Relaxed structures from a DFT study of these cases:
- the reaction Al(dmae)* + F* + Hdmae(g) → Al(dmae)2* + HF(g) (dmae = 2-dimethylaminoethoxide) at a top Al atom (originally bonded to 5 F) on α-AlF3(01-12) at its fivefold site
- the reaction Al(dmae)2* + F* → Al vacancy + AlF(dmae)2(g) (dmae = 2-dimethylaminoethoxide) at a top Al atom (originally bonded to 5 F) on α-AlF3(01-12) at its fivefold site
- the reaction Al* + 3 F* → Al vacancy + AlF3(g) at a top Al atom (originally bonded to 5 F) on α-AlF3(01-12) at its fivefold site
- the reaction Al* + 3 F* + 2 Hdmae(g) → Al vacancy + AlF(dmae)2(g) + 2 HF(g) (dmae = 2-dimethylaminoethoxide) at a top Al atom (originally bonded to 5 F) on α-AlF3(01-12) at its fivefold site
- the vacancy left by removing a top Al atom (originally bonded to 5 F) and 3 F on α-AlF3(01-12) at its fivefold site
- the etch reaction AlF3(s) + 2 Hdmae(g) → AlF(dmae)2(g) + 2 HF(g) (dmae = 2-dimethylaminoethoxide) of bulk AlF3 (R-3c)
- a top Al atom (originally bonded to 5 F) carrying 1 dmae (the surface has 1 F fewer; dmae = 2-dimethylaminoethoxide) on α-AlF3(01-12) at its fivefold site
- a top Al atom (originally bonded to 5 F) carrying 2 dmae (the surface has 2 F fewer; dmae = 2-dimethylaminoethoxide) on α-AlF3(01-12) at its fivefold site

They can include metastable forms and reference structures, such as a clean host or a free molecule. Learned potentials proposed many of the starting structures, and made any amorphous part.

A slab (Al48C8F142H20N2O2), relaxed in r2SCAN+rVV10 with the first 56 atoms held:
222
Lattice="13.872 0 0 0.5614 13.8607 0 0 0 30" pbc="T T F"
F 6.68 0.451 6
F 13.616 0.451 6.001
F 3.353 3.916 6
F 10.285 3.914 6.001
F 6.958 7.379 6.001
F 13.898 7.383 6
F 3.633 10.847 6
F 10.57 10.849 6
F 1.965 0.369 7.363
F 8.901 0.369 7.363
F 3.991 1.794 7.396
F 10.927 1.794 7.397
F 5.574 3.834 7.363
F 12.509 3.834 7.362
F 0.663 5.26 7.395
F 7.6 5.259 7.396
F 2.246 7.3 7.363
F 9.181 7.299 7.362
F 4.272 8.725 7.396
F 11.207 8.725 7.395
F 5.854 10.765 7.363
F 12.791 10.765 7.363
F 0.944 12.19 7.396
F 7.88 12.19 7.396
Al 0.153 0.141 7.579
Al 7.089 0.141 7.579
Al 3.762 3.606 7.579
Al 10.697 3.606 7.58
Al 0.434 7.072 7.579
Al 7.37 7.071 7.579
Al 4.042 10.536 7.579
Al 10.978 10.537 7.579
Al 3.605 0.18 7.966
Al 10.541 0.18 7.967
Al 0.277 3.646 7.966
Al 7.214 3.645 7.967
Al 3.886 7.111 7.966
Al 10.822 7.111 7.965
Al 0.559 10.576 7.966
Al 7.494 10.576 7.966
F 6.93 1.913 8.076
F 13.866 1.913 8.076
F 2.002 3.298 8.083
F 8.938 3.297 8.086
F 3.603 5.378 8.076
F 10.539 5.378 8.075
F 5.611 6.763 8.085
F 12.546 6.763 8.082
F 7.211 8.843 8.075
F 14.147 8.843 8.077
F 2.283 10.227 8.084
F 9.219 10.228 8.083
F 3.883 12.308 8.076
F 10.819 12.308 8.077
F 5.891 13.693 8.084
F 12.827 13.693 8.084
F 4.141 3.34 9.415
F 11.071 3.351 9.435
F 0.809 6.794 9.421
F 7.751 6.804 9.416
F 4.429 10.265 9.414
F 1.106 13.724 9.403
F 11.331 10.278 9.469
F 8.003 13.765 9.469
F 3.32 0.624 9.611
F 10.225 0.599 9.608
F 6.892 4.062 9.613
F 13.807 4.08 9.608
F 3.566 7.542 9.613
F 10.515 7.504 9.626
F 7.209 11.002 9.618
F 14.125 11.002 9.612
F 12.397 0.593 10.835
F 0.656 2.022 10.837
F 2.11 4.063 10.837
F 9.057 4.078 10.867
F 4.267 5.492 10.864
F 11.204 5.466 10.938
F 5.737 7.542 10.877
F 12.666 7.498 10.909
F 0.963 8.931 10.86
F 7.894 8.949 10.878
F 2.423 10.995 10.854
F 4.568 12.42 10.862
F 11.511 12.389 10.935
F 5.474 0.627 10.969
F 7.598 2.02 10.951
F 9.363 10.988 10.971
Al 0.274 0.273 11.106
Al 3.863 3.751 11.12
Al 0.554 7.203 11.131
Al 7.489 7.215 11.122
Al 4.17 10.679 11.124
Al 7.224 0.276 11.245
Al 10.795 3.732 11.163
Al 11.116 10.655 11.244
Al 3.751 0.29 11.339
Al 10.683 0.269 11.32
Al 0.398 3.74 11.33
Al 7.34 3.754 11.34
Al 4.022 7.218 11.342
Al 0.712 10.667 11.341
Al 10.951 7.192 11.373
Al 7.638 10.684 11.358
F 10.418 2.042 11.599
F 3.477 2.058 11.61
F 5.579 3.443 11.61
F 12.516 3.426 11.632
F 7.082 5.523 11.595
F 14.045 5.504 11.619
F 2.27 6.886 11.62
F 9.195 6.874 11.622
F 10.716 8.93 11.647
F 3.772 8.978 11.613
F 5.878 10.341 11.592
F 12.853 10.307 11.603
F 7.364 12.43 11.629
F 14.333 12.435 11.609
F 2.555 13.82 11.574
F 9.514 13.79 11.601
F 13.867 0.776 12.82
F 3.495 4.243 12.835
F 10.432 4.191 12.943
F 7.213 7.692 12.866
F 14.104 7.675 12.872
F 3.873 11.146 12.86
F 4.108 0.009 13.049
F 11.091 0.056 13.016
F 7.051 0.642 13.019
F 7.789 3.53 13.041
F 1.161 10.365 13.038
F 10.895 10.999 13.002
F 0.791 3.462 13.052
F 4.424 6.936 13.065
F 11.267 6.874 13.136
F 7.959 10.425 13.085
F 5.679 4.234 14.227
F 2.143 0.704 14.337
F 7.929 5.632 14.317
F 13.03 11.026 14.312
F 1.356 12.529 14.333
Al 0.428 0.391 14.445
F 11.215 2.128 14.377
F 4.265 2.194 14.409
F 12.633 4.033 14.439
F 0.907 5.609 14.416
F 2.414 7.558 14.405
F 4.579 9.072 14.398
Al 3.96 3.921 14.462
Al 7.572 7.346 14.507
Al 0.676 7.357 14.5
F 11.456 8.957 14.526
Al 4.262 10.821 14.509
F 5.995 11.07 14.476
F 9.117 0.747 14.589
Al 10.805 3.828 14.592
F 8.163 12.553 14.605
F 9.327 7.544 14.719
Al 10.909 0.376 14.821
Al 7.358 0.461 14.831
Al 7.426 3.923 14.817
Al 11.289 10.789 14.8
Al 3.87 0.414 14.852
F 6.918 2.204 14.945
Al 0.524 3.826 14.872
Al 4.175 7.335 14.894
Al 0.853 10.81 14.864
Al 7.772 10.804 14.915
F 13.258 13.826 14.911
F 5.61 0.08 15.025
Al 11.117 7.274 14.956
F 9.511 10.451 15.039
F 11.007 12.547 14.974
F 0.246 2.019 15.121
F 2.335 3.572 15.06
F 3.827 5.539 15.141
F 5.967 6.979 15.091
F 12.93 7.028 15.141
F 0.552 8.985 15.138
F 7.4 8.979 15.094
F 2.659 10.439 15.079
F 4.083 12.471 15.11
O 9.157 3.392 15.377
O 10.871 5.471 15.391
F 6.965 4.509 16.347
F 3.537 0.83 16.444
F 11.645 10.634 16.444
F 11.063 0.767 16.465
F 0.293 4.246 16.486
F 3.899 7.751 16.486
F 0.659 11.259 16.455
F 7.446 11.022 16.558
C 9.159 2.847 16.751
C 11.328 5.244 16.757
H 12.411 5.349 16.801
N 7.63 0.61 16.885
H 10.087 2.298 16.879
N 10.927 7.592 17.037
H 8.907 8.261 17.042
H 11.1 4.223 17.07
H 10.153 13.651 17.107
H 12.537 8.966 17.2
H 10.13 9.544 17.205
H 8.807 12.482 17.216
H 5.561 1.018 17.261
C 7.991 2.014 17.307
H 7.081 2.601 17.26
H 9.133 3.71 17.421
H 6.603 13.174 17.4
H 9.515 6.089 17.481
C 9.862 8.533 17.485
C 9.149 13.483 17.464
C 6.34 0.341 17.594
C 10.592 6.248 17.586
H 12.965 7.265 17.556
C 12.211 8.04 17.663
H 8.26 1.94 18.369
H 10.856 6.197 18.647
H 9.771 8.467 18.573
H 9.143 13.595 18.552
H 6.499 0.47 18.668
H 12.036 8.216 18.728
